{"formula": "monoclinic Al4GaInN3P3", "sg": "Cm, No. 8", "xc": "TPSS", "remark": "doubtful: it includes the strain energy of another functional's geometry", "formation energy [eV per atom]": -0.61}
{"formula": "orthorhombic Al2GaInP4", "sg": "Amm2, No. 38", "xc": "DFT-r2SCAN", "compression modulus [GPa]": 84}
{"formula": "Ag2GaBSe4", "sg": "I-4", "case": "on the lattice of Ag2InBSe4", "xc": "DFT-r2SCAN", "mean nearest-neighbor separation [Å]": 2.310, "average of the 4 shortest interatomic distances from the Ga site [Å]": 2.486}
{"formula": "triclinic AsB5BiP2Sb", "sg": "P1, No. 1", "xc": "DFT-PBEsol", "average ε_∞": 11.80, "orientationally averaged refractive index in the long-wavelength limit": 3.435}
{"formula": "cubic AgH6RhSr", "sg": "F-43m, No. 216", "case": "lattice fixed to that of CaAgRhH6", "xc": "DFT-HSE06", "calculated lowest direct band-gap energy E_dir [eV]": 4.620}
{"formula": "rhombohedral As3GaIn4Sb2", "sg": "R3m, No. 160", "xc": "DFT-HSE06", "calculated bandgap energy [eV]": 0.00}
{"formula": "AgAl7", "sg": "P-1", "xc": "DFT-PBEsol", "calculated bandgap energy [eV]": 0.00}
{"formula": "Cd4S3Te", "sg": "Cm", "case": "-1.5% uniaxial strain along [100]", "xc": "DFT-r2SCAN", "cell volume per atom [Å^3/atom]": 27.5}
{"formula": "tetragonal Se3Sr2", "sg": "I4_1md, No. 109", "case": "pressurized to 4 GPa", "xc": "DFT-HSE06", "relative volume change [%]": -8.698}
{"formula": "Ru2Ni3Ag", "sg": "P4/mmm", "xc": "DFT-PBEsol", "compression modulus [GPa]": 228}
{"formula": "monoclinic HfSi4Ti2W", "sg": "Pm, No. 6", "xc": "PET-OMat-S (machine-learned potential)", "compression modulus [GPa]": 164}
{"formula": "rhombohedral Al2BaO7Sb2", "sg": "R32, No. 155", "case": "uniaxial strain ε = +2.4% along [11-20]", "xc": "DFT-r2SCAN", "lowest q = 0 optical phonon frequency ν_opt (minus sign if imaginary) [cm⁻¹]": 47.93, "average ε_∞": 3.245, "orientationally averaged refractive index in the long-wavelength limit": 1.801}